We ran PBEsol on r2SCAN geometries on Si-site Pd (Pd_Si) in NbSi2 (niobium disilicide) (P6222) (rich limits from the elemental reference phases or the onset of spontaneous vacancy formation, neglecting secondary compound phases) (remark: not checked against measurements) and found that its dissolution energy of Pd from bulk Pd (Nb-rich) is 0.19 eV and its dissolution energy of Pd from bulk Pd (Si-rich) is 1.18 eV.

We ran detailed balance with unit sticking on rev-vdW-DF2 on CO2 adsorbed on Rh(100) (remark: this method missed its lab check on binding energies) and found that its log10 k_des(200 °C) in s⁻¹ is 11.8, its log10 k_des(300 °C) in s⁻¹ is 12.6 and its log10 k_des(400 °C) in s⁻¹ is 13.1.